Within HSE06 on r2SCAN geometries, an O atom (bonded to 2 In and 1 Ga; to 3 In and 1 Ga without the defect; 2.25 Å from the defect) at an O vacancy (charge +2; the missing O was bonded to 3 In and 1 Zn; nearest metals Zn at 2.1 Å, In at 2.2 Å, In at 2.4 Å, In at 2.6 Å and In at 3.5 Å) in amorphous In-Ga-Zn-O (In:Ga:Zn = 2:1:3) (remark: such values missed their lab check; a learned potential made the glass; includes a lasting rearrangement of the glass) is found to have a NQCC C_Q for ¹⁷O of 6.27 MHz.